Simulation summary

According to r2SCAN, Ca2MgTe2S (space group Immm) (remark: doubtful: the cell and its end members may not have kept one structure) has a Ca$_{2}$MgS$_{3}$–Ca$_{2}$MgTe$_{3}$ mixing energy (Immm endmembers as reference) of 43.79 meV per atom.